DFT results

According to r²SCAN, Ti2Tl2O7 in P4_32_12, no. 96 has a calculated bandgap of 0.35 eV.